Simulation summary

crystal  method  main peak of electron energy loss by TDDFT [eV]
clinopyroxene CaMgSi2O6  time-dependent r2SCAN  23.6